* orthorhombic BiZn2O2(PO4) (Pnma, no. 62): r2SCAN E_form -1.90 eV per atom
* tetragonal KH4F5 (I4_1/a, no. 88): PBE E_form -1.91 eV per atom
* tetragonal MnCo2Ga5 (P4_2/m, no. 84): r2SCAN E_form -0.18 eV per atom
* K2Sr2Ir2O9 (P321): r2SCAN E_form -1.69 eV per atom
* Tl2Cd3Te4 (I-42d): r2SCAN+rVV10 E_form -0.33 eV per atom
* Na3YBr6 (P21/c): r2SCAN+rVV10 E_form -1.93 eV per atom
* tetragonal TlInAl2Te4 (I422, no. 97): r2SCAN+rVV10 E_form -0.50 eV per atom
* orthorhombic CsPb2InSe4 (Cmcm, no. 63): r2SCAN+rVV10 E_form -0.83 eV per atom
* cubic PbCu6O8 (Fm-3m, no. 225): r2SCAN E_form -0.80 eV per atom
* triclinic Mn4FeIr (P-1, no. 2): r2SCAN E_form -0.17 eV per atom
* tetragonal Cr3GeN (P-42_1m, no. 113): r2SCAN E_form -0.32 eV per atom
* trigonal FeScIrO6 (P312, no. 149): r2SCAN+U E_form -1.87 eV per atom